First-principles data

1. FeSi-type RuGe: PBE lattice constant a 4.889 Å, density 9.870 g/cm³, mean distance to the nearest neighbour 2.466 Å, shortest distance from Ru to another atom 2.466 Å; vs experiment: a = 4.846 Å (FeSi type, x-ray diffraction)
2. Hg4GaVO8 (F222), +3.6% shear strain between [001] and [010]: PBE+D3(BJ) (remark: doubtful: the differences between the cells may be largely numerical noise or rounding) hole mass (harmonic mean over directions) 3.134 m_e